{"compound": "pristine monoclinic HfO2(-111)", "system": "C atom (in C6H4N3; bonded to N and 2 C; one of 2 alike) of reacted benzotriazole (split into C6H4N3 (on Hf) and H (on O)), coverage 0.76 per nm²", "method": "PBEsol ΔSCF on r2SCAN+rVV10 geometries", "remark": "not checked against measurements; other products may be lower", "core-level C 1s binding-energy shift (relative to C bonded to N and 2 C in gaseous benzotriazole, a mean over 2 such atoms) [eV]": -1.25}